monoclinic Cd<sub>3</sub>SeTe<sub>2</sub>(010) slab (space group Cc), film thickness 20.2 Å by r²SCAN+SOC (remark: doubtful: it includes the strain energy of another functional's geometry) => surface energy per unit area 0.31 J m-2
monoclinic AlGa<sub>2</sub>As<sub>3</sub> (space group C2) by r²SCAN => hole eff. mass (directional harmonic avg.) 0.173 m_e
cubic Al<sub>2</sub>FeRu(110) slab (space group Fm-3m), film thickness 4.1 Å by r²SCAN (remark: doubtful) => electron work function 4.58 eV
tetragonal Al<sub>2</sub>Ru<sub>3</sub>Mo (space group P4/mmm), Ni substituting for Al, 1 out of 8 by r²SCAN => unit-cell edge length a 2.990 Å, lattice constant c 9.158 Å, ⟨d⟩ from the doped site to its 14 NNs 2.748 Å, per-atom volume change ΔV/V<sub>0</sub> -0.776 %